{"compound": "amorphous InGaZnO4 of low density (5.24 g/cm³)", "system": "Zn atom (with a share of the trapped electrons; neighbours O at 1.95, 2.01 and 2.05 Å; nearest metal In at 2.64 Å; 5.38 Å from the defect) at interstitial H (charge -1; as a hydroxyl; nearest metals Ga at 2.5 Å, In at 2.8 Å, Zn at 3.1 Å, Ga at 3.2 Å and Zn at 5.4 Å)", "method": "LAK ΔSCF on r²SCAN geometries", "remark": "not checked against measurements; a learned potential made the glass; it may ionize in a larger cell; metals trap two of the electrons, and in HSE06 such forms are almost never as stable as charge +1; includes a lasting rearrangement of the glass; without the cell's charged background, about 0.2 eV higher per unit of positive charge", "ΔBE(Zn 2p) relative to the Zn mean in the defect-free film [eV]": -0.21}